B substituting for Si at the coincidence interface of B20 CoSi(001) with Ta-terminated WC-type TaN(0001), one solute atom per 1.54 nm², matched at 8:21 surface cells, rotated by 0°, TaN strained by -0.5% and -1.5% / r2SCAN meta-GGA (remark: not checked against measurements; an idealized interface, with no sites tried inside the TaN; the host has moments that may be an artifact; the interface was relaxed in a higher electronic state; the conductor would break within itself first) / surface segregation energy from a substitutional site in bulk CoSi to the TaN fracture surface (negative if favorable): 0.60 eV
Al substituting for Co at the coincidence interface of B20 CoSi(001) with O-terminated α-quartz SiO2(0001), one solute atom per 1.54 nm², matched at 8:7 surface cells, rotated by 0°, SiO2 strained by 2.9% and 1.8% / r2SCAN meta-GGA (remark: not checked against measurements; an idealized interface, with no sites tried inside the SiO2; the partner has distorted; the host has moments that may be an artifact; the interface was relaxed in a higher electronic state; the fracture surfaces are metastable; the conductor would break within itself first; the bare oxygen-rich face may have a lower form) / EFS^seg, bulk CoSi substitutional site to CoSi fracture surface (negative if bound): -3.05 eV
C substituting for Si at the coincidence interface of B20 CoSi(001) with N-terminated TiN(111), one solute atom per 1.15 nm², matched at 6:15 surface cells, rotated by 0°, TiN strained by 1.5% and -2.4% / r2SCAN meta-GGA (remark: not checked against measurements; an idealized interface, with no sites tried inside the TiN; may not be fully relaxed; the host has moments that may be an artifact; the interface was relaxed in a higher electronic state) / surface segregation energy from a substitutional site in bulk CoSi to the TiN fracture surface (negative if favorable): -0.41 eV